Formula  Space group  Case  Functional  Remark  Result  measured
Au$_2$Ag$_6$TeSe$_3$  R3, rhombohedral  -  HSE  -  energy of mixing from Ag3AuSe2 and Ag3AuTe2 in the R32 structure 1.514 meV/atom  -
epsilon1-Cu3Ge  Pmmn  -1.5% uniaxial strain along [001], other dimensions held  GGA-PBEsol  -  lowest optical phonon at the zone centre (negative if imaginary) 111.8 cm⁻¹  -
RuTi$_2$Si$_2$  P4/mbm, tetragonal  -  PET-OMat-S (machine-learned potential)  without LO-TO splitting  top optical phonon 461 cm-1  -
SnTi$_3$O$_8$  P$\bar{4}$3m, cubic  -  HSE12s+SOC  -  calculated smallest direct gap 4.457 eV  -
Sc4AlN5  Immm  -  r²SCAN  -  bulk modulus 219 GPa  -
SnCuLiMgS$_4$  I$\bar{4}$, tetragonal  -  GGA-PBEsol  -  energy of formation -0.85 eV/atom  -
BiScO$_3$  Cc, monoclinic  -  GGA-PBEsol  without LO-TO splitting  top optical phonon 655 cm-1  -
rutile tin(IV) oxide  -  -  LDA (VWN)  -  calculated band gap 1.03 eV  band gap 3.7 eV (n-type)
AlSc$_2$YN$_4$  R$\bar{3}$m, rhombohedral  under biaxial strain of +0.8% in the (10$\bar{1}$0) plane  HSE  -  calculated smallest direct gap 2.314 eV; energy relative to the unstrained cell 1.923 meV/atom; mean in-plane stress, positive in tension 3.358 GPa  -
GeSnO$_3$  R$\bar{3}$c, rhombohedral  -  r²SCAN  without LO-TO splitting  top optical phonon 724 cm-1  -
GaInMo$_2$O$_8$  Imm2, orthorhombic  -  r²SCAN  -  lattice constant a 6.560 Å; lattice constant b 6.622 Å; lattice constant c 6.240 Å; density 6.180 g/cm³; mean distance to the nearest neighbour 1.958 Å  -
ThLiNS  R$\bar{3}$m, rhombohedral  -  GGA-PBEsol  -  volume 17.4 Å³/atom  -
ZnMgBa  P4/nmm, tetragonal  -  GGA-PBEsol  -  lowest optical phonon at the zone centre (negative if imaginary) 58.99 cm⁻¹; resistivity from phonons at 300 K (in the basal plane) 24.96 μΩ cm; electron-phonon coupling constant λ 0.456; electrons' mean free path at 300 K 5.018 nm  -
strontium metaborate (SrB$_2$O$_4$)  Cccm, orthorhombic  using the CaB$_2$O$_4$ cell parameters  GGA-PBEsol  -  calculated smallest direct gap 5.819 eV  -
W$_2$Nb$_2$VTaC$_6$  Amm2, orthorhombic  -  r²SCAN  -  density of states within about 0.4 eV of the Fermi level 0.459 states/eV per atom; highest zone-centre vibration of the computed cell 673.2 cm⁻¹  -
Zn$_6$Ni$_3$RhCo$_2$  Immm, orthorhombic  -  SevenNet-l3i5 (machine-learned potential)  -  energy of formation -0.21 eV/atom  -